crystal	space group	case	method	remark	result
rhombohedral Zn5I2O12	#146	-	DFT-HSE06	-	theoretical bandgap energy 2.6 eV
rhombohedral LiTaWO6	#146	-	DFT-r2SCAN	-	D_calc 7.46 g/cm^3; E_hull (compound itself excluded from the hull) 16 meV per atom; cohesive energy of the solid 6.49 eV/atom
rhombohedral Ta2BS2	#166	(0001) slab	DFT-PBEsol	-	workfunction 5.6 eV
Eu4Te3	R-3m	-	r2SCAN+rVV10	the magnetic order is undecided	total magnetic moment per atom 4.3 μB/atom
Ca2CoFeO5	Ima2	-	DFT-r2SCAN	-	G-modulus 60 GPa; tensile modulus 157 GPa
rhombohedral Ge2TeI2	#166	-	rev-vdW-DF2	-	E_form -0.2 eV/atom
orthorhombic Ga3TcN4	#31	(100) slab	DFT-r2SCAN	-	E_surf 1.1 J/m²
orthorhombic HoNi5Si3	#62	-	DFT-r2SCAN	-	volume per atom 13 A^3/atom
triclinic MoAs23Te12Se24	#1	-	r2SCAN+rVV10	the magnetic order is undecided	total magnetic moment per atom 0.1 μB/atom
trigonal Na4Mg2Sn6B9N9Se16	#156	-	DFT-HSE06	-	theoretical direct gap Eg^dir 0.57 eV
orthorhombic Ba6Bi3O	#36	-	r2SCAN+rVV10	-	D_calc 5.37 g/cm^3; E_hull (compound itself excluded from the hull) 120 meV per atom; cohesive energy of the solid 3.78 eV/atom; DOS at EF 0.28 per eV per atom
monoclinic VW3C2	#7	-	DFT-r2SCAN	-	G-modulus 171 GPa; tensile modulus 438 GPa